DFT results

When BaSr<sub>2</sub>Mg<sub>2</sub> (P4/mbm) is calculated with r²SCAN, the interband ε2 (0.5 eV) is 57, the interband ε2 (0.75 eV) is 49, the interband ε2 (1 eV) is 27, the interband ε2 (1.25 eV) is 18, the interband ε2 (1.5 eV) is 12 and the interband ε2 (2 eV) is 9.1.
When Ba<sub>6</sub>Au<sub>5</sub>Ge (Cmmm) is calculated with r²SCAN, the interband ε2 (3 eV) is 5.1 and the interband ε2 (5 eV) is 5.5.
When FeNi (C2/m) is calculated with r²SCAN, the interband ε2 (3 eV) is 15 and the interband ε2 (5 eV) is 6.2.
We ran r²SCAN on TaNiPd (Cmcm) and found that its interband ε2 (0.5 eV) is 59, its interband ε2 (0.75 eV) is 47, its interband ε2 (1 eV) is 35, its interband ε2 (1.25 eV) is 24, its interband ε2 (1.5 eV) is 21 and its interband ε2 (2 eV) is 23.